gallium(III) arsenide (GaAs), gallium-silicon pair (Ga_As–Si_As), charge 0, spin 1/2, about C1 symmetry, nucleus: As with 4 Ga at 2.45 to 2.47 Å, 4.01 Å from the atom with the most spin; hybrid DFT (HSE06) (remark: sensitive to the k-mesh; the isotropic part lacks core polarization; in a test radical the isotropic part was over 25% off the all-electron value); isotropic hyperfine coupling to arsenic-75: 28.8 MHz; ⁷⁵As anisotropic hyperfine constant b (A∥ = a + 2b): 25.5 MHz